Calculated properties

With HISS, we obtain for As2 Ga3 In1 N2 (space group Pm) a density of states within about 0.4 eV of the Fermi energy of 0.053 states/eV per atom.
With BEEF-vdW, we obtain for Sc5AsSe4 (space group Immm) a density of states within about 0.4 eV of the Fermi energy of 0.600 states/eV per atom.
Calculations on Hg_Al in Al1 In1 Te3 (space group R3m) (1 in 7) with HSE12 (remark: doubtful: the result may have an error that comes from the set-up or the analysis) yield a density of states within about 0.4 eV of the Fermi energy of 0.314 states/eV per atom.
With r2SCAN+D3(BJ)-ATM, we obtain for P_i^0 in La5 P1 Se4 (space group I4/mmm) (30-atom cell) a density of states within about 0.4 eV of the Fermi energy of 0.398 states/eV per atom.